Within MACE-MPA-0 (machine-learned potential), tetragonal Ni4AgAl5 in P4/mmm, #123 is found to have a volume of 12.9 Å³ per atom.

Within HSE, a (110) slab of tetragonal Y2PtIn in P4/mmm, #123 (slab thickness = 7.5 Å) (remark: doubtful) is found to have a density of states within about 0.2 eV of the Fermi level of 0.789 states/eV per atom.

Palladium replacing cobalt in orthorhombic TiTaRuCo in Pmmm, #47 (sublattice concentration 1/8) was studied in SevenNet-0 (machine-learned potential), where its substitution energy equals -0.36 eV.

A (010) slab of monoclinic Fe3Si4 in C2/m, #12 (slab thickness = 7.2 Å) was studied in HSE, where its work function equals 4.49 eV.

Within GGA-PBEsol, a neutral missing antimony atom (4-fold site) in tetragonal LaCuPdSb2 in P4/nmm, #129 (40-atom host supercell) is found to have a density of states within about 0.4 eV of the Fermi level of 0.412 states/eV per atom.

A (010) slab of monoclinic Ga2Al2NP3 in Cm, #8 (slab thickness = 9.1 Å) was studied in HISS, where its calculated smallest direct gap equals 2.148 eV.

Nitrogen replacing oxygen (next to 2 Ge) in melilite-type Ba2CuGe2O7 (sublattice concentration 1/28) was studied in GGA-PBEsol, where its substitution energy equals 4.42 eV.

monoclinic Ba3Pd3Cu in C2/m, #12 was studied in GGA-PBEsol, where its density of states within about 0.4 eV of the Fermi level equals 0.400 states/eV per atom, its shear modulus (Hill average) equals 14.89 GPa, its Young's modulus (Hill average) equals 39.33 GPa, its Poisson's ratio (Hill average) equals 0.321, its longitudinal speed of sound in a polycrystal equals 2.821 km/s and its transverse speed of sound in a polycrystal equals 1.449 km/s.

Within HSE, gallium replacing platinum in CaF2-type PtAl2 (sublattice concentration 1/16) is found to have a density of states within about 0.4 eV of the Fermi level of 0.311 states/eV per atom.

Within HSE, Zr10AlSn5 in Amm2 (far pair) (remark: doubtful: it includes the strain energy of another functional's geometry) is found to have an interaction energy of the pair (negative for attraction) of 0.021 eV.

Within HSE, gallium replacing tin (8-fold site) in orthorhombic Rh5Sn3 in Cmmm, #65 (sublattice concentration 1/12) is found to have a substitution energy of -0.32 eV.

Within HSE, Ag substituting for Pd (site 2 of 3) in Mg2Pd3Sn2 in R3m (1 in 12) is found to have a density of states within about 0.4 eV of the Fermi level of 0.321 states/eV per atom.

Within GGA-PBEsol, tetragonal Pd12Sn3Bi in P4/mmm, #123 is found to have a density of states within about 0.4 eV of the Fermi level of 0.302 states/eV per atom.

tetragonal Hg2ZnTe3 in I-4m2, #119 was studied in GGA-PBEsol, where its bulk modulus equals 44 GPa.

orthorhombic RbH2SeI in Pmma, #51 was studied in rev-vdW-DF2, where its shear modulus (Hill average) equals 3.02 GPa, its Young's modulus (Hill average) equals 7.81 GPa and its Poisson's ratio (Hill average) equals 0.294.

The (100) surface of Rb4KF5 in I4/mmm (5.9 Å film) was studied in GGA-PBEsol, where its surface energy equals 0.38 J/m².

Neutral phosphorus on the sulfur site in a sheet of YZnPS (32-atom host supercell) was studied in r²SCAN, where its height between the outermost atoms equals 9.524 Å, its mean outward shift of the defect site's first shell of neighbours equals 0.059 Å and its largest shift of a host atom equals 0.060 Å.

A neutral missing indium atom (site 8 of 8) in monoclinic In8P3As2Sb3 in Cm, #8 (48-atom supercell, referenced to the pure elements) was studied in GGA-PBEsol, where its formation energy equals 3.04 eV.

Within r²SCAN+D3(BJ), the (110) surface of Mg3ZnAl in C2/m (16.7 Å film) is found to have a work function of 3.79 eV.

A sheet of Bi2STeI2 in Pm (1 layer) was studied in G0W0+BSE, where its binding energy of the lowest direct exciton equals 0.637 eV and its energy of the lowest bright exciton equals 2.215 eV.

Within GGA-PBEsol, a (110) slab of tetragonal V2MoRu3 in P4/mmm, #123 (slab thickness = 8.2 Å) is found to have a surface energy of 2.86 J/m².

The neutral hafnium self-interstitial in tetragonal HfZr6In in P4/mmm, #123 (32-atom host supercell) was studied in HSE, where its density of states within about 0.4 eV of the Fermi level equals 0.855 states/eV per atom.

Within SOGGA, a (100) slab of tetragonal BaSr8Ca4 in I4/m, #87 (slab thickness = 14.8 Å) is found to have a work function of 2.58 eV.

Within r²SCAN, a (100) slab of tetragonal NbVB in I4/mmm, #139 (slab thickness = 6.6 Å) is found to have a density of states within about 0.2 eV of the Fermi level of 0.779 states/eV per atom.